DFT results

We ran PET-OMat-S (machine-learned potential) on HfTiMoN3 (P3m1, trigonal) (biaxially strained by -3% in the (11-20) plane) and found that its average volume per atom is 10.3 Å³ per atom.

When Cs2AuInCl6 (Pmn21) (at 4 GPa) is calculated with HSE06@PBE, the calculated minimum direct band gap is 2.183 eV.

When LiNbO3-type magnesium metasilicate (+2.4% equibiaxial strain in (0001), other strain components zero) is calculated with RPBE, the hole effective mass (harmonic mean over directions) is 1.937 m₀.

When VPtSe4 (C2/m) (-1.6% biaxial strain in the (100) plane) is calculated with PBE+D3(BJ), the magnetic moment is 0.20 μB/atom.

When MoPI (P-6m2, hexagonal) is calculated with DFT (r2SCAN), the density of states N(E) averaged over approximately EF ± 0.2 eV is 0.919 states/eV per atom.

We ran PET-OMat-S (machine-learned potential) on ZrNb6N7 (R-3m) and found that its Voigt–Reuss–Hill shear modulus is 90.35 GPa, its Young's modulus (Voigt–Reuss–Hill average) is 243.1 GPa, its C11 is 373.7 GPa, its C12 is 188.7 GPa, its C13 is 224.0 GPa and its C33 is 332.9 GPa.

We ran DFT (r2SCAN) on SnPt2Se6 (P-3m1) and found that its density of states N(E) averaged over approximately EF ± 0.2 eV is 0.080 states/eV per atom.

We ran DFT (r2SCAN) on B-Ta2O5 (C2/c) and found that its effective mass of electrons is 1.98 m₀.

We ran MACE-MPA-0 (machine-learned potential) on NiCoSi2 (P4/mmm, tetragonal) and found that its formation enthalpy is -0.36 eV/atom.

When AlB3N3P (Pmm2, orthorhombic) (pressurized to 1.5 GPa) is calculated with PBE+D3(BJ), the unit-cell edge length a is 2.791 Å, the unit-cell parameter b is 6.302 Å, the lattice constant c is 5.002 Å, the ρ is 2.499 g cm⁻³, the mean nearest-neighbour distance is 1.547 Å and the shortest N nearest-neighbour distance is 1.434 Å.

We ran DFT (PBEsol) on ScGaAl2N4 (P-42m) (at 5 GPa) and found that its ΔV/V0 is -2.594 %.

When Hf2ZrNbO8 (Pmm2, orthorhombic) is calculated with MACE-MPA-0 (machine-learned potential), the formation enthalpy is -3.34 eV/atom.

We ran rev-vdW-DF2 on Sc4SeTe5 (R-3m, rhombohedral) and found that its ρ is 5.284 g cm⁻³, its mean nearest-neighbour distance is 2.853 Å, its unit-cell edge length a is 4.038 Å, its lattice constant c is 59.87 Å and its avg. NN distance at the Sc site (6 neighbors) is 2.886 Å.

When HfZrSiGe (Pm, monoclinic) (biaxially strained by -1% in the (001) plane) is calculated with PET-MAD-S 1.6 (machine-learned potential), the average volume per atom is 17.7 Å³ per atom.

We ran PET-OMAD-S (machine-learned potential) on Na2LiInP2 (P-4m2, tetragonal) and found that its lowest optical phonon frequency at Γ (imaginary shown as negative) is 94.34 cm-1.

We ran DFT-LDA on Sn3GeSi2N8 (Pm, monoclinic) (biaxially strained by +1% in the (100) plane) (remark: doubtful) and found that its hole effective mass (harmonic mean over directions) is 1.615 m₀.

When Hg3S2Te (I4/mmm, tetragonal) is calculated with DFT-LDA, the density of states N(E) averaged over approximately EF ± 0.2 eV is 0.407 states/eV per atom, the Voigt–Reuss–Hill shear modulus is 24.62 GPa, the Young's modulus (Voigt–Reuss–Hill average) is 66.75 GPa, the C11 is 107.4 GPa, the C12 is 65.63 GPa and the C13 is 51.95 GPa.

We ran PET-OMat-S (machine-learned potential) on HfZr (Pm-3m, cubic) and found that its average volume per atom is 22.5 Å³ per atom.

When TaPb2CGe2 (P3m1, trigonal) (pressurized to 1.5 GPa) is calculated with SCAN, the density of states N(E) averaged over approximately EF ± 0.2 eV is 0.420 states/eV per atom.

When ScBSb2 (Cm) is calculated with DFT-LDA, the density of states N(E) averaged over approximately EF ± 0.4 eV is 0.291 states/eV per atom.

When ZnAl2GeO6 (P-6m2) (at 4.5 GPa) is calculated with r2SCAN+D3(BJ), the ΔV/V0 is -3.252 %.

When Ta4Mo2RuCo (R-3m, rhombohedral) (+2% equibiaxial strain in (0001), other strain components zero) is calculated with DFT (PBE), the magnetic moment is 0.15 μB/atom.

When Zr3GeO8 (Cmmm, orthorhombic) (at the lattice parameters of Sn3GeO8) is calculated with DFT (PBE), the mean nearest-neighbour distance is 1.987 Å and the avg. NN distance at the Zr site (6 neighbors) is 2.092 Å.

We ran hybrid DFT (HSE06) on an isolated sheet of SnSb2Te4 (-1.2% in-plane biaxial strain) and found that its calculated band gap Eg is 0.83 eV.